{"formula": "acetic acid adsorbed on Ge(110), with one H on each top Ge atom", "case": "associative (non-dissociative) adsorption at 0.74 nm⁻²", "xc": "rev-vdW-DF2//r²SCAN+rVV10", "remark": "not checked against measurements", "adsorption energy (negative if bound) [eV]": -0.23}
{"formula": "gaseous SiMe2(NEt2)", "case": "name: (diethylamido)dimethylsilicon", "xc": "binary-encounter-Bethe (BEB) theory on G0W0 levels//ωB97X-D3(BJ)", "remark": "not checked against measurements", "Maxwellian electron-impact ionization rate coefficient at T_e = 2 eV [m³/s]": 1.1e-15, "Maxwellian electron-impact ionization rate coefficient at T_e = 3 eV [m³/s]": 6.6e-15, "Maxwellian electron-impact ionization rate coefficient at T_e = 5 eV [m³/s]": 3.7e-14, "Maxwellian electron-impact ionization rate coefficient at T_e = 10 eV [m³/s]": 1.8e-13}
{"formula": "short-circuited Ru(0001)/Pca2_1-HfO2(111)/Ru(0001) heterostructure", "case": "6 cation planes thick, hcp Ru strained to fit the film, abrupt single-domain model, polarization counted from cubic fluorite, with 1/2 H added for each outermost cation at its top interface, polarized toward the top interface, planes counted from the interface that the polarization points away from", "xc": "r²SCAN+rVV10", "remark": "not checked against measurements", "average Bader charge of the cations in cation plane 1 [e]": 2.57, "average Bader charge of the cations in cation plane 2 [e]": 2.66, "average Bader charge of the cations in cation plane 3 [e]": 2.66, "average Bader charge of the cations in cation plane 4 [e]": 2.66, "average Bader charge of the cations in cation plane 5 [e]": 2.66, "average Bader charge of the cations in cation plane 6 [e]": 2.55}
{"formula": "gallium zinc oxide (amorphous, 1 Ga per 2 Zn)", "case": "Ga atom (neighbours O at 1.81, 1.84 and 1.94 Å; H at 1.58 Å; nearest metal Ga at 2.85 Å; 1.58 Å from the defect) at an O vacancy holding one H (charge -1; as H on metal; the missing O was bonded to 2 Ga and 1 Zn; nearest metals Zn at 1.8 Å, Ga at 1.9 Å, Ga at 2.1 Å, Zn at 2.7 Å and Ga at 3.4 Å)", "xc": "HSE06 on r²SCAN geometries", "remark": "such values missed their lab check; a learned potential made the glass; metals trap two of the electrons, and in HSE06 such forms are almost never as stable as charge +1", "gallium-71 quadrupolar coupling C_Q [MHz]": 27.8, "quadrupolar asymmetry parameter η_Q": 0.49}
{"formula": "amorphous InGaZnO_x (In/Ga/Zn molar ratio 10/1/1)", "case": "In atom (neighbours O at 2.10, 2.15, 2.20, 2.25 and 2.63 Å; H at 1.98 Å; nearest metal Zn at 3.07 Å; 1.98 Å from the defect) at an O vacancy holding one H (charge 0; as H on metal; the missing O was bonded to 4 In; nearest metals In at 1.9 Å, In at 2.0 Å, In at 2.5 Å, In at 2.9 Å and In at 4.1 Å)", "xc": "DFT (r2SCAN)", "remark": "not checked against measurements; a learned potential made the glass; it may ionize in a larger cell; this method's Ga and In couplings were 30 to 70% too small in two measured radicals; the isotropic part lacks core polarization; this form is never the stable one in HSE06", "Fermi contact term for ¹¹⁵In [MHz]": 601, "principal hyperfine parameter A_ii of ¹¹⁵In (smallest in magnitude) [MHz]": 574, "principal hyperfine parameter A_ii of ¹¹⁵In (second largest in magnitude) [MHz]": 578, "principal ¹¹⁵In hyperfine coupling constant of greatest magnitude [MHz]": 651}
{"formula": "gaseous Fe(CO)3(py)⁺", "case": "quartet, cation of: tricarbonyl(pyridine)iron", "xc": "ωB97M-V//ωB97X-D3(BJ)", "remark": "a ground state's spin is unsure", "change in electronic energy from quartet to doublet [eV]": 0.12}
{"formula": "a 3-atom Rh cluster on Mo(110), with half a layer of O in threefold hollows (2×1)", "case": "lowest form found, including any reaction with the surface", "xc": "RPBE", "remark": "the same calculation in r2SCAN+rVV10 missed its lab check; may include a change of the surface itself; it reacts with the surface, and a lower structure may well be missing", "cluster binding energy per atom vs. separated adatoms on the surface (positive = bound) [eV]": 0.28}
{"formula": "a-SiO2 with 4.1 surface OH sites per nm²", "case": "band of the bend of OH bonded to Si (mixed with the motion of the slab's own bonds; the 3rd highest in wavenumber of 3 such; one mode per cell) at the reacting site before the step O-H* + SiMe3(NMe2) → O-SiMe2(NMe2)* + CH4, cell covering 1.5 square nanometres", "xc": "r²SCAN+rVV10", "remark": "not checked against measurements; one small patch, and a learned potential made the glass; less sure, as it couples to atoms that were held", "out-of-plane IR intensity per cell [km/mol]": 14}
{"formula": "hexagonal SiC (4H, P6₃mc) with 3.0×10²¹ Pb atoms/cm³ occupying 6.25% of the Si positions", "case": "dopants: neutral and periodic, site: hexagonal, neighbors: 4 C, lattice: undoped r2SCAN, site symmetry: 3m, SOC: off", "xc": "LAK on r²SCAN geometries", "remark": "not checked against measurements; another form is close in energy, and other methods may prefer it; the valence band edge is ill-defined", "ΔE on doping of the lowest split VBM level [eV]": -0.352, "spectral weight of the lowest sublevel of the split valence band edge [%]": 46, "energy shift upon doping of the second-lowest component of the split valence band maximum [eV]": 0.387, "spectral weight of the second-lowest sublevel of the split valence band edge [%]": 46}
{"formula": "indium gallium oxide (amorphous, 1 In per 2 Ga)", "case": "Ga atom (neighbours O at 1.85, 1.85, 1.85 and 1.87 Å; nearest metal Ga at 2.94 Å; 2.57 Å from the defect) at an O vacancy (charge +2; the missing O was bonded to 3 Ga; nearest metals Ga at 2.2 Å, Ga at 2.6 Å, Ga at 2.6 Å, Ga at 3.1 Å and Ga at 3.2 Å)", "xc": "DFT (r2SCAN)", "remark": "not checked against measurements; a learned potential made the glass; includes a lasting rearrangement of the glass; without the cell's charged background, about 0.2 eV higher per unit of positive charge; with the core hole its sign may differ", "Ga 1s binding energy shift without final-state effects, relative to the Ga average in the defect-free film [eV]": 0.51, "ΔE_B(Ga 1s, initial state) with respect to the same site in the defect-free cell [eV]": 0.45}
{"formula": "InP (indium(III) phosphide)", "sg": "F-43m", "case": "Ge-on-In substitution at the P-core perfect 60° dislocation, Burgers vector 1/2⟨110⟩, line along ⟨110⟩, glide plane (111), core structure: glide set, with a 5/7 ring and a single period, one defect per 16.7 Å of line", "xc": "DFT (r2SCAN)", "shortest interatomic distance from Ge in the bulk crystal (charge state +1) [angstrom]": 2.38, "net charge on the germanium atom from Löwdin population analysis, for the bulk defect with total charge +1 [e]": 0.35}
{"formula": "sapphire (aluminium oxide)", "case": "magnesium-on-aluminum substitution next to a zirconium-on-aluminum substitution, charge -1, spin 1/2, about C1 symmetry, nucleus: Al with 6 O at 1.84 to 2.01 Å, 3.52 Å from the atom with the most spin", "xc": "hybrid DFT (HSE06)", "remark": "the isotropic part lacks core polarization", "²⁷Al isotropic hyperfine coupling constant [MHz]": 24.0, "b(²⁷Al) = (A_∥ − A_iso)/2 [MHz]": 1.34}
{"formula": "solid Gd(C13H23)3 (C13H23 has SMILES C=C(C=C([CH2-])C(C)(C)C)C(C)(C)C)", "case": "hypothetical P-1 molecular crystal with 2 formula units in the primitive cell, packing taken from the Nd analog", "xc": "r²SCAN-D4//rev-vdW-DF2", "remark": "the same calculation in rev-vdW-DF2 missed its lab check on differences between like compounds", "magnitude of the static lattice energy (vibrations neglected) [kJ/mol]": 146.6, "approximate solid-to-gas enthalpy change at 298 K (static energy change − 2RT) [kJ/mol]": 141.7, "D4 term of the sublimation energy excluding zero-point and thermal effects [kJ/mol]": 111.7}
{"formula": "an O vacancy holding one H in amorphous In-Ga-Mg oxide (In:Ga:Mg = 1:1:1)", "case": "Fermi level at the conduction band minimum, against ½O2 and ½H2", "xc": "HSE06 (relaxed in HSE06)", "remark": "a learned potential made the glass; not checked against measurements", "σ(E_f) over sites, q = +1 [eV]": 0.39}
{"formula": "the reaction Ru(cod)(CO)3* → Ru(CO)3* + cod* on Ru(0001) precovered with 1.3 cod per nm²", "case": "1.59 nm² cell, cod: 1,5-cyclooctadiene", "xc": "r²SCAN+rVV10//rev-vdW-DF2", "remark": "the same calculation in rev-vdW-DF2 missed its lab check on clean surfaces' barriers; an adsorbed state may be short-lived; only an estimate, as no saddle converged", "intrinsic activation energy of the surface step, from the adsorbed reactant [eV]": 2.94}
{"formula": "interstitial Si in the subsurface region of the Al-terminated γ-TiAl (110) surface", "case": "indices of the four-atom cell, 1.5 Si atoms/nm², most stable site 2.15 to 5 Å deep", "xc": "r²SCAN+rVV10 on rescaled rev-vdW-DF2 geometries", "remark": "the same calculation in rev-vdW-DF2 missed its lab check on pure metals; the slab may have a lower magnetic state; a whole plane shifted sideways, so it may depend on the slab's size; metastable, as a structure with a displaced host atom lies over 1 eV lower; reference state: metastable, as a structure with a displaced host atom lies lower", "relative energy (on-surface silicon taken as zero) [eV]": 2.97}
{"formula": "inward migration of B at the Ni-terminated (100) surface of δ-Ni2Si", "case": "cell convention b < a < c, B, 1.9 nm⁻², most stable site with depth d ≤ 2.15 Å → most stable site with 2.15 Å ≤ d ≤ 4.3 Å", "xc": "BEEF-vdW + harmonic transition-state theory on rescaled rev-vdW-DF2 geometries and vibrations", "remark": "not checked against measurements; a whole plane shifted sideways, so it may depend on the slab's size", "log10 k (k in s⁻¹) at 200 °C": -9.1, "log10 k (k in s⁻¹) at 300 °C": -5.3, "log10 k (k in s⁻¹) at 400 °C": -2.6}
{"formula": "bilayer of BiTeCl (Cl-Bi-Te from the bottom) on BiTeCl (Te-Bi-Cl from the bottom) in AbC BcA stacking", "case": "bottom-up stacking notation, uppercase anions", "xc": "rev-vdW-DF2", "remark": "not checked against measurements", "rigid-layer shear mode frequency [cm-1]": 15.1, "rigid-layer breathing mode frequency [cm-1]": 23.3}
{"formula": "vacancy-compensated Sr-doped Pca2₁ Hf0.5Zr0.5O2, Sr on 3.12% of cation sites and vacancies on 1.56% of O sites", "case": "(111) film, ε_xx = ε_yy = -2%, single SQS cell (Zr16Hf15SrO63), lowest unconstrained switching pathway found, 32 f.u. switched", "xc": "HSE06 on r²SCAN+rVV10 geometries", "computed VBM–CBM gap (at the transition state) [eV]": 5.27}
{"formula": "hydroxylated rutile SnO2(110) (OH_t 4.7 nm⁻², OH_br 4.7 nm⁻²)", "case": "W atom (in F5W; bonded to 5 F, and to O of the surface) of the adsorbed product of the step O-H* + WF6 → O-WF5* + HF, adsorbed at an areal density of 0.78/nm²", "xc": "r²SCAN ΔSCF on r²SCAN+rVV10 geometries", "remark": "its lab check passed, but had no case like this; its calibration, in a metal, may not carry over; the product may have lower forms; less sure, as electrons probably drifted into a level that the hole pulls down; functionals disagree widely; less sure for a transition metal in a compound", "W 4f7/2 core ionization energy (relative to the vacuum level of the surface with no adsorbate, calibrated using one experimental peak) [eV]": 42.59}
{"formula": "HfO2 (hafnium dioxide)", "sg": "Pca21", "case": "strontium-on-hafnium substitution next to hydrogen at an interstitial site, 0 charge state, S = 1/2, symmetry close to C1", "xc": "r²SCAN on HSE06 geometries", "remark": "this charge is never the stable one; the electron may be partly the host's own", "total net spin on hydrogen atoms [electrons]": 0.00, "total net spin on hafnium atoms [electrons]": -0.02, "total net spin on oxygen atoms [electrons]": 1.00, "total net spin on strontium atoms [electrons]": 0.02}
{"formula": "one Sc atom on free-standing monolayer 1H-WSe2 with a vacancy of one W and all its six Se neighbours", "xc": "HSE06+rVV10 on r²SCAN+rVV10 geometries", "remark": "the same calculation in r2SCAN+rVV10 missed its lab check; the empty opening is metastable", "binding energy at the most stable site, relative to the free atom (positive = bound) [eV]": 6.87, "saddle-point energy for permeation relative to the free atom [eV]": -6.59, "most favourable site energy, adatom on the perfect sheet taken as zero [eV]": -5.69, "transition-state energy for passing through the sheet, relative to an adatom on the pristine sheet [eV]": -5.41}
{"formula": "clean Si(001)-(2×1) terraces separated by rebonded SB steps", "case": "reaction NH3(g) → NH2* + H* (dissociative adsorption) at the two atoms of the upper terrace's last dimer (bare Si and bare Si), cell cross-section 4.73 nm² parallel to the surface", "xc": "transition-state theory on r²SCAN+rVV10", "remark": "this method missed its lab check on barriers; the steps were kept buckled, though a level form with spins is lower in some methods", "log₁₀ of the rate of crossing the barrier from the gas, per free site, in s⁻¹, at p = 1 Torr and T = 800 °C": 4.8, "log₁₀ of the rate of crossing the barrier from the gas, per free site, in s⁻¹, at p = 1 Torr and T = 1000 °C": 4.5, "log10 k (s⁻¹) for barrier crossing from the adsorbed state, 400 °C": 5.7, "log10 k (s⁻¹) for barrier crossing from the adsorbed state, 600 °C": 7.3, "log10 k (s⁻¹) for barrier crossing from the adsorbed state, 800 °C": 8.3, "log10 k (s⁻¹) for barrier crossing from the adsorbed state, 1000 °C": 9.0}
{"formula": "wurtzite AlN", "sg": "P63mc", "case": "Y on Al's site next to a vacancy of N, charge 0, spin 1/2, about Cs symmetry, nucleus: Al with 3 N at 1.86 to 1.93 Å, 2.98 Å from the atom with the most spin, mean of 2 alike", "xc": "DD-PBE0 on HSE06 geometries", "local spin population from Voronoi analysis [electrons]": 0.083}